| formula | case | method | remark | mean length of its N-Si bonds to the surface (before the kick) [Å] | Bader charge on the kicked N atom before the kick [e] | mean Bader charge on the bonded Si neighbors before the kick [e] |
|---|---|---|---|---|---|---|
| reorganized amorphous Si3N4 network with fluorine and NH present | recoil ejection of N from the surface, N sitting 1.35 Å below the top atom, 3-fold coordinated to substrate Si, kicked straight out along the normal, lateral cell area 1.16 nm², 0 K | r2SCAN | a learned potential made the glass | 1.73 | -2.30 | 3.07 |